{"compound": "HfZrZn12In2", "space_group": "I4/mmm", "method": "MACE-MPA-0 (machine-learned potential)", "elastic stiffness constant C11 [GPa]": 130.0, "elastic stiffness constant C12 [GPa]": 45.59, "elastic stiffness constant C13 [GPa]": 50.55, "elastic stiffness constant C33 [GPa]": 78.19, "elastic stiffness constant C44 [GPa]": -10.25}
{"compound": "PuOs2Ge2", "space_group": "I4/mmm", "method": "HSE06 hybrid DFT", "average volume per atom [Å^3/atom]": 18}
{"compound": "PdV2Te6", "space_group": "C2/m", "method": "rev-vdW-DF2", "E_f [eV/atom]": -0.3}
{"compound": "Ba2TaSnO6", "space_group": "P4/mmm", "method": "r2SCAN+rVV10", "E_f [eV/atom]": -2.9}
{"compound": "SrCa2Al4O9", "space_group": "R32", "method": "DFT (PBEsol)", "average volume per atom [Å^3/atom]": 11}
{"compound": "Nb2VNi", "space_group": "Ama2", "system": "+0.8% uniaxial strain along [010]", "method": "PET-MAD-S 1.6 (machine-learned potential)", "E(ε) − E(0) [meV/atom]": 0.495, "applied uniaxial stress (σ > 0 for tension) [GPa]": 1.257}
{"compound": "Au5In", "space_group": "P4/mmm", "method": "r2SCAN+rVV10", "remark": "doubtful: it includes the strain energy of another functional's geometry", "E − E(R32) [meV/atom]": 27.16}
{"compound": "Ge5SSe2Te2", "space_group": "R-3m", "system": "P = 2 GPa", "method": "r2SCAN meta-GGA", "average volume per atom [Å^3/atom]": 23}
{"compound": "EuOBr", "space_group": "P4/nmm", "system": "+1.6% [001] uniaxial strain", "method": "rev-vdW-DF2", "cell parameter a [Å]": 3.925, "c [Å]": 7.969, "ρ_calc [g/cm3]": 6.705, "average nearest-neighbor distance ⟨dNN⟩ [Å]": 2.595, "distance from europium to the closest atom in its first coordination shell [Å]": 2.299, "largest Eu–ligand distance in the first coordination shell [Å]": 2.299, "measured": "unstrained EuOBr (P4/nmm): density 6.67 g/cm³; unstrained EuOBr (PbFCl type, P4/nmm): a = 3.908 Å"}
{"compound": "RaCaScPO6", "space_group": "F-43m", "method": "r2SCAN meta-GGA", "average volume per atom [Å^3/atom]": 12}
{"compound": "NiGe", "space_group": "C2/m", "system": "+1.5% biaxial strain in the (001) plane", "method": "BEEF-vdW", "density of states N(E) averaged over approximately EF ± 0.2 eV [states/eV per atom]": 0.406}
{"compound": "LaPtAlO6", "space_group": "P312", "method": "r2SCAN+rVV10", "density of states N(E) averaged over approximately EF ± 0.2 eV [states/eV per atom]": 0.889}